Calculated properties

Crystal, Space group, Functional, Remark, Result
SrEr2Se4, Pnma, HSE06, 4f levels left out, calculated least direct gap 2.16 eV
BaCo2P2, P3_221, HSE06, -, calculated least direct gap 0.71 eV; calculated band gap with spin-orbit coupling 0.55 eV; calculated least direct gap with spin-orbit coupling 0.62 eV
C4H8Li2O8, P-1, HSE06, -, calculated least direct gap 6.46 eV; calculated band gap with spin-orbit coupling 6.45 eV
C12H14Cl2N2OSZn, P-1, r²SCAN+rVV10, -, calculated least direct gap 2.99 eV